First-principles data

* tetragonal magnesium germanium nitride (No. 122), holes: HSE06 + SOC Seebeck coefficient S at T = 300 K and doping concentration 1e+18 cm⁻³ 557 uV/K, Seebeck coefficient S at T = 300 K and doping concentration 1e+19 cm⁻³ 367 uV/K, Seebeck coefficient S at T = 300 K and doping concentration 1e+20 cm⁻³ 217 uV/K, Seebeck coefficient S at T = 300 K and doping concentration 1e+21 cm⁻³ 111 uV/K
* triclinic Ag3InF8 (silver indium fluoride) (No. 1): PBEsol+U highest longitudinal piezoelectric constant e 0.14 C m⁻², maximum d33 over all directions 5.7 pC/N, largest piezoelectric shear constant d 10.2 pC/N, magnitude of the hydrostatic piezoelectric coefficient dh 1.5 pC/N, longitudinal g_max 110 mV m/N, maximum thickness-mode electromechanical coupling coefficient k_t² 0.9 %
* monoclinic SnHgAg2Te2S2 (No. 5), holes: r2SCAN + SOC (remark: The undoped crystal's own electrons and holes change the coefficient by 10 μV/K or more up to 10¹⁸ per cm³ at 300 K, up to 10¹⁹ at 600 K and up to 10²⁰ at 900 K, and the second set's often at heavier doping and lower temperature too. Those values, of which some even have their sign reversed, hang on the gap, and on giving electrons and holes the same relaxation time. r2SCAN usually makes a gap too narrow. HSE06 gives these bands a gap of 0.58 eV) max. power factor/τ (Seebeck magnitude ≥ 100 μV/K, T = 300 K) 12 ×10¹⁰ W/(m K² s)
* NaYP2S6 (P-1): r2SCAN meta-GGA VBM shift per unit temperature at 300 K excluding lattice expansion 0.49 meV/K, zero-point renormalization of the valence band maximum at fixed lattice parameters 124 meV, phonon-induced shift of the valence band top at T = 300 K in a fixed cell 225 meV
* HfSeS (P3m1): r2SCAN+rVV10 maximum phonon frequency 316 cm^-1, highest long-wavelength LO phonon frequency ωLO 316 cm^-1, mean phonon frequency 177 cm^-1, Debye temperature from the first moment of the phonon density of states 339 K, max. phononic bandgap width 0 cm^-1, energy of zero-point lattice vibrations 32.9 meV atom⁻¹
* cubic H6O2KAlF6 (No. 205): r2SCAN meta-GGA mean on-site interatomic force constant (IFC) for K 45 N/m, mean on-site interatomic force constant (IFC) for Al 397 N/m, mean on-site interatomic force constant (IFC) for O 649 N/m, mean on-site interatomic force constant (IFC) for H 194 N/m, mean on-site interatomic force constant (IFC) for F 134 N/m
* MgCd4Te5 (I-4m2), at 300 K: r2SCAN+rVV10 50% thermal conductivity accumulation frequency 23 cm^-1, 90% thermal conductivity accumulation frequency 61 cm^-1
* EuIr2P2 (P3221): r2SCAN meta-GGA (remark: without LO-TO splitting) highest optical phonon frequency at Γ 505 cm^-1
* monoclinic AlScCaSiO6 (No. 5): r2SCAN meta-GGA (remark: signs depend on the cell's orientation) piezoelectric matrix element e14 (stress-charge form) -0.18 C m⁻², piezoelectric matrix element e16 (stress-charge form) 0.11 C m⁻², piezoelectric matrix element e21 (stress-charge form) 0.00 C m⁻², piezoelectric matrix element e22 (stress-charge form) -0.01 C m⁻², piezoelectric matrix element e23 (stress-charge form) 0.12 C m⁻², piezoelectric matrix element e25 (stress-charge form) -0.07 C m⁻²
* tetragonal Sr4SnS5 (strontium tin sulfide) (No. 79): HSE06 hybrid DFT ε∞ 5.27, refractive index 2.30, birefringence δ 0.067, below-bandgap Fresnel reflectance 0.155, αel 37.8 Å³ per formula unit
* cubic cadmium peroxide (No. 205), electrons: HSE06 + SOC Seebeck coefficient S at T = 600 K and doping concentration 1e+18 cm⁻³ -766 uV/K, Seebeck coefficient S at T = 600 K and doping concentration 1e+19 cm⁻³ -568 uV/K, Seebeck coefficient S at T = 600 K and doping concentration 1e+20 cm⁻³ -368 uV/K, Seebeck coefficient S at T = 600 K and doping concentration 1e+21 cm⁻³ -162 uV/K
* hexagonal CrVS4 (chromium vanadium sulfide) (No. 187), at a temperature of 300 K: r2SCAN+rVV10 median heat-carrier speed in the most thermally conductive direction 3.3 km s⁻¹, τ_median of heat carriers along the axis of largest κ 18 ps
* rhombohedral Co3Sb4O6F6 (No. 146), at a temperature of 300 K: r2SCAN+U third-order anharmonic force in classically sampled thermal configurations as a percent of the harmonic force 18, four-phonon scattering as a percentage of all scattering of heat-carrying phonons 21, Wigner coherence term as a percentage of total κL 30
* orthorhombic GaTeCl (No. 58), at a temperature of 600 K: r2SCAN+rVV10 median heat-carrier MFP 11 nm, median vg (heat carriers) 1.6 km s⁻¹, median τ of heat-carrying phonons 5.4 ps
* triclinic C5H8LiNO4 (No. 1): r2SCAN+rVV10 and r2SCAN (remark: signs depend on the cell's orientation) d11 coefficient -0.8 pC/N, d12 coefficient 0.1 pC/N, d13 coefficient 2.8 pC/N, d14 coefficient 0.3 pC/N, d15 coefficient 7.7 pC/N, d16 coefficient -4.1 pC/N
* monoclinic tin thiohypodiphosphate (No. 7), at a temperature of 300 K: r2SCAN+rVV10 κL,a 0.78 W m⁻¹ K⁻¹, lattice thermal conductivity κl in the b direction 0.63 W m⁻¹ K⁻¹, lattice thermal conductivity along [001] 0.61 W m⁻¹ K⁻¹ [lab value: thermal conductivity 0.5 W/(m K) (single crystal, 298 K, component along Cartesian axis 1)]
* trigonal LiZrSe2 (lithium zirconium selenide) (No. 164): r2SCAN meta-GGA maximum phonon frequency 321 cm^-1, mean phonon frequency 168 cm^-1, Debye temperature from the first moment of the phonon density of states 323 K, max. phononic bandgap width 9 cm^-1, energy of zero-point lattice vibrations 31.3 meV atom⁻¹, mass-specific isochoric heat capacity at 298 K 0.366 J/g·K
* Sr2ZnAs2 (Cmc21), holes: r2SCAN + SOC (remark: The undoped crystal's own electrons and holes change the coefficient by 10 μV/K or more up to 10¹⁸ per cm³ at 900 K, and the second set's often at heavier doping and lower temperature too. Those values hang on the gap, and on giving electrons and holes the same relaxation time. r2SCAN usually makes a gap too narrow. HSE06 gives these bands a gap of 1.12 eV) max. power factor/τ (T = 300 K) 4.2 ×10¹⁰ W/(m K² s), max. power factor/τ (T = 600 K) 14 ×10¹⁰ W/(m K² s), max. power factor/τ (T = 900 K) 25 ×10¹⁰ W/(m K² s)
* rhombohedral Zn2FeRh3O8 (zinc iron rhodium oxide) (No. 166), at a temperature of 300 K: r2SCAN+U upper cut-off frequency enclosing 50% of the integrated spectral thermal conductivity κ(ω) for 100 nm grains 100 cm^-1, upper cut-off frequency enclosing 90% of the integrated spectral thermal conductivity κ(ω) for 100 nm grains 225 cm^-1
* monoclinic C2H6BaN8O4 (No. 15): r2SCAN+rVV10 (remark: without LO-TO splitting) highest optical phonon frequency at Γ 3554 cm^-1
* monoclinic MgBeSe2 (magnesium beryllium selenide) (No. 8): r2SCAN meta-GGA elastic tensor component C46 8.1 GPa
* Ag2Cu2TiS4 (I-42m), holes: r2SCAN + SOC Seebeck coefficient S at T = 300 K and doping concentration 1e+18 cm⁻³ 608 uV/K, Seebeck coefficient S at T = 300 K and doping concentration 1e+19 cm⁻³ 410 uV/K, Seebeck coefficient S at T = 300 K and doping concentration 1e+20 cm⁻³ 220 uV/K, Seebeck coefficient S at T = 300 K and doping concentration 1e+21 cm⁻³ 82 uV/K
* orthorhombic CuNaAs2Se4 (No. 42): r2SCAN meta-GGA heat of formation -0.3 eV atom⁻¹
* InAl4Sb5 (Imm2), at 300 K: r2SCAN+rVV10 third-order anharmonic force in classically sampled thermal configurations as a percent of the harmonic force 17, four-phonon scattering as a percentage of all scattering of heat-carrying phonons 14, Wigner coherence term as a percentage of total κL 1